Within DFT (LDA), N substituting for O in cubic perovskite BaNbO3 in Pm-3m (1 in 24) (remark: doubtful: it includes the strain energy of another functional's geometry) is found to have a substitution energy of 2.35 eV.
Within rMS-RPBEl, rhodium-site vanadium in L12 TaRh3 (1 in every 24 substituted) (remark: doubtful: it includes the strain energy of another functional's geometry) is found to have a substitution energy of 0.61 eV.
Within r2SCAN+D3(BJ)+SOC, phosphorus-site germanium (site 3 of 3) in In3Al2P3Sb2 in Cm (1 in every 9 substituted) (remark: doubtful: it includes the strain energy of another functional's geometry) is found to have a substitution energy of 1.52 eV.
Lutetium-site cadmium in pyrochlore Lu2Sn2O7 (1 in every 8 substituted) was studied in DFT-PBEsol, where its substitution energy equals 8.03 eV.
Within DFT-HSE06, carbon-site phosphorus in Ti2CO in I41/amd (1 in every 8 substituted) is found to have a substitution energy of 2.03 eV.
Ga substituting for In in Ag3In in C2/m (1 in 8) was studied in DFT-PBEsol, where its substitution energy equals 0.18 eV.
Gallium-site germanium (9-fold site) in CaCo2Ga3 in Cmcm (1 in every 12 substituted) was studied in DFT-r2SCAN, where its substitution energy equals 0.08 eV.
Within DFT-PBEsol, vanadium-site tin in karelianite (V2O3) (1 in every 16 substituted) (remark: doubtful: the cells may be in different spin or electronic states, so their differences needn't come from the stated change) is found to have a substitution energy of 3.95 eV.
Ruthenium-site copper in B2 RuSi (1 in every 16 substituted) was studied in PET-OMat-S (machine-learned potential), where its substitution energy equals 2.50 eV.
Within DFT-HSE06, nitrogen-site phosphorus (next to 1 Ge and 2 Si) in GeSiN2O in Pmm2 (1 in every 16 substituted) is found to have a substitution energy of 2.53 eV.
Indium-site antimony in zinc-blende InAs (1 in every 16 substituted) was studied in PET-OMat-S (machine-learned potential), where its substitution energy equals 1.33 eV.
Within vdW-DF2, phosphorus-site oxygen (site 3 of 3) in In4P2AsSb in Pmm2 (1 in every 8 substituted) (remark: doubtful: it includes the strain energy of another functional's geometry) is found to have a substitution energy of -1.56 eV.
Aluminum-site zinc in PtPdAl in Pnma (1 in every 8 substituted) was studied in SG4, where its substitution energy equals 1.20 eV.
Selenium-site iodine (site 4 of 4) in In3Ga5Te4Se4 in Pm (1 in every 8 substituted) was studied in PET-OMAD-S+D3(BJ) (machine-learned potential), where its substitution energy equals 0.46 eV.
Within MACE-MPA-0 (machine-learned potential), iron-site nickel in FePt3 in P4/mmm (1 in every 8 substituted) is found to have a substitution energy of 0.52 eV.
Within DFT-HSE06, arsenic-site niobium in TaAs in I41md (1 in every 18 substituted) is found to have a substitution energy of 4.13 eV.